r²SCAN predicts that a neutral As vacancy (next to 4 Al) in GaAl3PAs3 (space group Pmm2) (32-atom cell, from the pure elements) has a formation enthalpy of 4.60 eV.
r²SCAN+rVV10 gives a neutral Cl interstitial in La2PbCl2 (space group P-3m1) (30-atom cell) a computed highest occupied to lowest unoccupied eigenvalue gap of 0.000 eV.
r²SCAN predicts that a boron dopant on a nitrogen site (B_N) (site 4 of 4) in NbTa7N4 (space group #156) (1 in 16) has an a-axis lattice constant of 3.090 Å, a c-axis lattice parameter of 19.54 Å, an average nearest-neighbor distance at the 6-coordinate dopant site of 2.191 Å and a relative change in volume per atom of 0.473 %.
HSE06 gives Mn3SiC (space group I4/mcm) (remark: doubtful) a formation energy from the elements of 0.25 eV/atom.
HSE06 predicts that a neutral nickel-on-aluminum antisite defect (Ni_Al) (next to 6 Al, 2 Cu, 2 Ni and 4 Pt) in Al6CuNi3Pt2 (space group #38) (24-atom cell) has a density of states within about 0.4 eV of the Fermi energy of 0.294 states/eV per atom.
SevenNet-l3i5 (machine-learned potential) gives a (11-20)-oriented Ti2HfC2 surface (space group #166) (7.9 Å film) a γ_surf of 2.66 J m⁻².
r²SCAN+D3(BJ) predicts that Te substituting for Ta in 2H-TaSe2 (space group P63/mmc) (1 in 8) has a ΔE_sub of 4.07 eV.
LDA gives Hg2MgTe3 (space group #36) (remark: doubtful: it includes the strain energy of another functional's geometry) a formation energy from the elements of -0.35 eV/atom.
AM05 gives NbTaO5 (space group #8) a θD from elastic constants of 314.1 K.
MS0 predicts that a (100)-oriented LaBaS2F surface (space group #129) (8.3 Å film) has an ionization potential (IP) of 5.23 eV.
PBEsol predicts that a (110)-oriented ThCs2H2S4 surface (space group #2) (6.5 Å film) has an ionization potential (IP) of 4.78 eV.
HSE06 predicts that a 2D sheet of SnPb5Se6 (space group #38) (1 layer) (remark: doubtful) has an ionization potential (IP) of 4.57 eV.
r²SCAN predicts that a selenium dopant on an oxygen site (Se_O) (site 2 of 3) in Hf3Sr2O8 (space group #12) (1 in 16) has a computed largest energy gap near the Fermi level of 3.973 eV and a computed highest occupied to lowest unoccupied eigenvalue gap of 3.973 eV.
PBEsol gives a (010)-oriented W2Ta2C3Si surface (space group #12) (6.1 Å film) a γ_surf of 2.62 J m⁻².
vdW-DF3-opt2 predicts that a (100)-oriented surface of YTaO4 (yttrium tantalate) (space group #31) (8.9 Å film) has an ionization potential (IP) of 5.43 eV.
r²SCAN predicts that a (11-20)-oriented AuSrAs surface (space group #194) (4.5 Å film) has a γ_surf of 0.82 J m⁻².